DFT results

| Formula | System | Theory | Remark | ¹⁷O quadrupolar coupling constant C_Q [MHz] | Quadrupolar asymmetry parameter ηQ |
|---|---|---|---|---|---|
| amorphous InGaZnO4 quenched at 3 K/ps | O atom (bonded to 1 In, 1 Ga and 1 Zn; 2.79 Å from the defect) at an O vacancy holding one H (charge +1; as H on metal; the missing O was bonded to 2 Ga and 1 Zn; nearest metals Ga at 1.8 Å, Ga at 2.0 Å, Zn at 2.7 Å, Zn at 2.9 Å and Zn at 3.2 Å) | r2SCAN meta-GGA | such values missed their lab check; a learned potential made the glass | -4.68 | 0.68 |